First-principles data

Task: estimate the WC result for cubic CaAgCu4 (F-43m, #216).
Answer: formation energy from the elements -0.13 eV per atom

Q: What does PET-OMAD-S (machine-learned potential) give for orthorhombic SrAg2GaIn (Imm2, #44) (remark: doubtful: it relaxed to a cell whose proportions differ from the given one's by over 8%)?
A: The formation energy from the elements is -0.31 eV per atom.

Q: What does SevenNet-0 (machine-learned potential) give for orthorhombic Au2AgCu (Immm, #71)?
A: The formation energy from the elements is -0.01 eV per atom.

Q: What does LDA give for monoclinic Zn3PdAg (C2/c, #15) (remark: doubtful: it includes the strain energy of another functional's geometry)?
A: The formation energy from the elements is -0.29 eV per atom.

Q: What does r²SCAN+rVV10 give for rhombohedral CaIrGaZn (R3m, #160) (remark: doubtful: it includes the strain energy of another functional's geometry)?
A: The formation energy from the elements is -0.44 eV per atom.

Task: estimate the HSE result for MgBeHg2Te4 (I-42m).
Answer: formation energy from the elements -0.49 eV per atom

Task: estimate the HSE result for V3Cu (Cmmm) (remark: doubtful: it includes the strain energy of another functional's geometry).
Answer: formation energy from the elements 0.01 eV per atom

Q: What does BEEF-vdW give for CuGaSe2 (P-4m2)?
A: The formation energy from the elements is -0.47 eV per atom.
In the lab, CuGaSe2 (I-42d) shows a formation enthalpy of -0.8203 eV/atom.

Task: estimate the HSE06+D3(BJ) result for PSeBr (R3m).
Answer: formation energy from the elements -0.15 eV per atom

Task: estimate the rev-vdW-DF2 result for tetragonal ordered Cd0.8Zn0.2S (I-4m2, #119).
Answer: formation energy from the elements -0.73 eV per atom

Task: estimate the SCAN+rVV10 result for orthorhombic WTiNb2C4 (Pmm2, #25) (remark: doubtful: it includes the strain energy of another functional's geometry).
Answer: formation energy from the elements -0.18 eV per atom

Q: What does optB88-vdW give for tetragonal PdZnAgCu (P4mm, #99) (remark: doubtful: it relaxed to a cell whose proportions differ from the given one's by over 8%)?
A: The formation energy from the elements is -0.11 eV per atom.

Q: What does MS-PBEl give for tetragonal AgBSnO4 (I-4, #82)?
A: The formation energy from the elements is -1.36 eV per atom.

Q: What does HSE give for cubic YScCuIn (F-43m, #216) (remark: doubtful: it includes the strain energy of another functional's geometry)?
A: The formation energy from the elements is -0.41 eV per atom.

Q: What does GGA-PBEsol give for tetragonal MoNiAu2 (P4mm, #99)?
A: The formation energy from the elements is 0.04 eV per atom.

Q: What does PET-MAD-S 1.6+D3(BJ) (machine-learned potential) give for monoclinic Sr2H4SeS3 (Cm, #8)?
A: The formation energy from the elements is -1.07 eV per atom.

Task: estimate the vdW-DF result for orthorhombic Mg2InHf3Ir6 (Immm, #71) (remark: doubtful: it includes the strain energy of another functional's geometry).
Answer: formation energy from the elements -0.79 eV per atom

Q: What does r²SCAN give for hexagonal LiCaScF6 (P-6, #174)?
A: The formation energy from the elements is -3.96 eV per atom.

Task: estimate the vdW-DF-cx result for Sc2Si3 (Fdd2) (remark: doubtful: it includes the strain energy of another functional's geometry).
Answer: formation energy from the elements -0.68 eV per atom

Task: estimate the rVV10 result for Y2Br4ICl (Cm).
Answer: formation energy from the elements -2.17 eV per atom

Task: estimate the PET-MAD-S 1.6 (machine-learned potential) result for rhombohedral Ga3AlAs3P (R3m, #160).
Answer: formation energy from the elements -0.50 eV per atom

Q: What does MACE-MPA-0 (machine-learned potential) give for monoclinic Zr3TiP2Te4 (Pm, #6) (remark: doubtful: it includes the strain energy of another functional's geometry)?
A: The formation energy from the elements is -1.09 eV per atom.

Q: What does HSE give for orthorhombic V3Ag (Cmmm, #65) (remark: doubtful: it includes the strain energy of another functional's geometry)?
A: The formation energy from the elements is 0.15 eV per atom.

Task: estimate the r²SCAN result for SrCaNi2Zn (Imm2).
Answer: formation energy from the elements -0.12 eV per atom